Calculated properties

Within HSE06, a Si atom (bonded to 4 O at 1.59 to 1.68 Å; 2.8 Å from the defect's centre; 3.6 Å into the amorphous SiO2 from the interface) at an O vacancy (charge +2; 2.9 Å into the amorphous SiO2 from the interface) in a stack of a-SiO₂ on a-InGaZnO₄ (model 2) (remark: one small model of the interface; includes a wider rearrangement of the stack; atoms move off their sites) is found to have a q_Si (IAO, ground state) of 1.84 e.